First-principles data

The band of the symmetric W-F stretch of F bonded to W (one mode per cell) at the reacting site after the step O-SiMe3* + WF6 → O-WF5* + SiMe3F (earlier: SiMe3(NMe2) binds at O-H and loses NMe2 as HNMe2) on α-cristobalite SiO2(101) slab bearing 4.9 single silanols (≡Si-OH) per square nanometer of surface (cell area 1.6 nm²) was studied in rev-vdW-DF2 (remark: not checked against measurements; the product may have lower forms; less sure, as it couples to atoms that were held), where its infrared intensity I_⊥ (per cell, field perpendicular to the surface plane) equals 68 km/mol.

Within HSE06 hybrid DFT, a pair made of a titanium-for-aluminum substitution and a gallium-for-aluminum substitution in AlN (aluminum nitride) (charge 0, spin 1/2, about C1 symmetry, nucleus: Al with 4 N at 1.88 to 1.90 Å, 3.03 Å from the atom with the most spin) (remark: the isotropic part lacks core polarization) is found to have a ²⁷Al principal hyperfine constant A_ii (smallest in magnitude) of 18.9 MHz, an intermediate-magnitude principal value of the ²⁷Al hyperfine tensor of 19.7 MHz and a ²⁷Al principal hyperfine constant A_ii (largest in magnitude) of 21.9 MHz.

W on Ga's site in Ga3AlP4 [P-43m] (an ordered alloy) was studied in DD-RSH-CAM, where its zero-phonon line (ZPL) for hole capture at q = 0 equals 1.29 eV, its Franck–Condon shift for hole capture at charge 0 equals 0.11 eV, its E_em (radiative h⁺ capture, initial charge 0) equals 1.18 eV and its spectral width of the emission at room temperature (h⁺ capture, initial q = 0) equals 0.18 eV.

Within HSE06-D3(BJ)//r²SCAN+rVV10, a neutral P atom on N's site in H-covered AlN(000-1) (H on three top atoms in four, 1.00 nm² cell) (remark: r2SCAN+rVV10 missed its lab check; includes a rearrangement of the surface) is found to have a segregation energy from the fifth atomic layer to a covered site in the top atomic layer (negative if favorable) of -0.90 eV, a segregation energy from the fifth atomic plane to a 3-fold site in the topmost plane (negative means favourable) of -2.23 eV and an E_seg (atomic layer 5 → 3, negative if favorable) of -0.08 eV.

Si3N4 [P31c] (α-Si3N4-type structure, in shear on (11-20) along [0001], other stresses relaxed) was studied in r2SCAN meta-GGA (remark: the indices depend on the axes' setting, which may be turned 180° about c from the usual one), where its minimum acoustic wave modulus ρv_min² (28% shear strain) equals 28.3 GPa.

Within optB86b-vdW on r²SCAN geometries, a germanium-for-silicon substitution in NbSi2 (niobium disilicide) [P6_222] (element-rich limits at μ_i = μ_i(pure element) or where a vacancy formation energy reaches zero, other compounds neglected) (remark: not checked against measurements) is found to have a Ge impurity formation energy in the Nb-rich limit, referenced to bulk Ge of -0.45 eV and a Ge impurity formation energy in the Si-rich limit, referenced to bulk Ge of 0.35 eV.

Within HSE06 on r²SCAN geometries, an O atom (bonded to 3 In and 1 Zn; 3.57 Å from the defect) at interstitial H (charge -1; as a hydroxyl; nearest metals Zn at 2.5 Å, In at 2.6 Å, In at 2.6 Å, Zn at 2.7 Å and In at 2.9 Å) in amorphous In-Zn oxide (In:Zn = 2:1) (remark: such values missed their lab check; a learned potential made the glass; it may ionize in a larger cell; metals trap two of the electrons, and in HSE06 such forms are almost never as stable as charge +1; includes a lasting rearrangement of the glass) is found to have a C_Q (e²qQ/h) of ¹⁷O of 1.27 MHz.

the monoclinic-phase (P21/c) ZrO2 (001) capacitor with shorted O-terminated IrO2(100) top and bottom electrodes (8 cation planes thick, clamped to the polar phase's lattice, twofold axis a along the polar phase's long axis, rutile IrO2 strained to fit the film, single domain, at the wider of its two interfaces) was studied in r²SCAN+rVV10 (remark: not checked against measurements; an electrode reconstructed; the film reconstructed here), where its surface density of contacts between the film's O and the electrode's Ir equals 7.5 per nm², its min. contact length (film O to electrode Ir) equals 1.95 Å, its mean separation of film O and electrode Ir atoms in contact across the interface equals 2.04 Å, its surface density of contacts between the film's Zr and the electrode's O equals 10.0 per nm², its min. contact length (film Zr to electrode O) equals 2.08 Å and its mean separation of film Zr and electrode O atoms in contact across the interface equals 2.29 Å.